* Mo5V2W2 in P-1: r²SCAN volume-specific absorption cross-section σ_abs/V of a small sphere in H₂O (400–700 nm) 10 μm²/μm³, volume-specific absorption cross-section σ_abs/V of a small sphere in H₂O (700–1350 nm) 3.8 μm²/μm³
* Mo2NbW in Fm-3m: r²SCAN volume-specific absorption cross-section σ_abs/V of a small sphere in H₂O (400–700 nm) 11 μm²/μm³, volume-specific absorption cross-section σ_abs/V of a small sphere in H₂O (700–1350 nm) 3.8 μm²/μm³
* AgGaSc in Imm2: r²SCAN volume-specific absorption cross-section σ_abs/V of a small sphere in H₂O (400–700 nm) 19 μm²/μm³, volume-specific absorption cross-section σ_abs/V of a small sphere in H₂O (700–1350 nm) 4.6 μm²/μm³
* Hf2Pt3 in I4/mmm: r²SCAN volume-specific absorption cross-section σ_abs/V of a small sphere in H₂O (400–700 nm) 11 μm²/μm³, volume-specific absorption cross-section σ_abs/V of a small sphere in H₂O (700–1350 nm) 9.6 μm²/μm³
* Au8Ca3Pd in R3m: r²SCAN volume-specific absorption cross-section σ_abs/V of a small sphere in H₂O (400–700 nm) 26 μm²/μm³, volume-specific absorption cross-section σ_abs/V of a small sphere in H₂O (700–1350 nm) 4.2 μm²/μm³
* Pd3Pt2Ta2 in C2/m: r²SCAN volume-specific absorption cross-section σ_abs/V of a small sphere in H₂O (400–700 nm) 7.4 μm²/μm³, volume-specific absorption cross-section σ_abs/V of a small sphere in H₂O (700–1350 nm) 3.6 μm²/μm³
* GaPt3Si2 in P21/m: r²SCAN volume-specific absorption cross-section σ_abs/V of a small sphere in H₂O (400–700 nm) 14 μm²/μm³, volume-specific absorption cross-section σ_abs/V of a small sphere in H₂O (700–1350 nm) 5.5 μm²/μm³
* Ir3MgSc4 in R-3m: r²SCAN volume-specific absorption cross-section σ_abs/V of a small sphere in H₂O (400–700 nm) 18 μm²/μm³, volume-specific absorption cross-section σ_abs/V of a small sphere in H₂O (700–1350 nm) 3.4 μm²/μm³
* AuBa2Pd in P4/mmm: r²SCAN volume-specific absorption cross-section σ_abs/V of a small sphere in H₂O (400–700 nm) 21 μm²/μm³, volume-specific absorption cross-section σ_abs/V of a small sphere in H₂O (700–1350 nm) 9.6 μm²/μm³
* PtAg5Au4 in P4/mmm: r²SCAN volume-specific absorption cross-section σ_abs/V of a small sphere in H₂O (400–700 nm) 31 μm²/μm³, volume-specific absorption cross-section σ_abs/V of a small sphere in H₂O (700–1350 nm) 2.1 μm²/μm³
* F12Mn4Na3 in Im-3: r2SCAN+U volume-specific absorption cross-section σ_abs/V of a small sphere in H₂O (400–700 nm) 0.44 μm²/μm³, volume-specific absorption cross-section σ_abs/V of a small sphere in H₂O (700–1350 nm) 5.0 μm²/μm³
* Mg2PdY in Cmcm: r²SCAN volume-specific absorption cross-section σ_abs/V of a small sphere in H₂O (400–700 nm) 25 μm²/μm³, volume-specific absorption cross-section σ_abs/V of a small sphere in H₂O (700–1350 nm) 4.9 μm²/μm³